compound, space group, theory, result
"Cmce Ga(111) grown on Fd-3m C(110), fit 3", -, r2SCAN+rVV10, smallest cross-interface atomic separation 2.03 Å
Hf6ZrSnO16, P-42m, r2SCAN, D_calc 7.58 g cm⁻³; energy relative to competing phases 47 meV/atom; cohesive energy 7.36 eV atom⁻¹